[r²SCAN on an unrelaxed geometry taken from a crystal] gaseous Ir4F20, from the crystal with space group P21/c, 2 formula units per primitive cell, hypothetical packing copied from the Rh analogue: energy of the broken-symmetry S = 2 state relative to the S = 4 state = 0.0 kJ/mol, energy of the broken-symmetry S = 0 state relative to the S = 4 state = 1.0 kJ/mol, energy of the broken-symmetry S = 1 state relative to the S = 4 state = 26.0 kJ/mol, energy of the S = 0 state relative to the S = 4 state = 276 kJ/mol, energy of the S = 6 state relative to the S = 4 state = 438 kJ/mol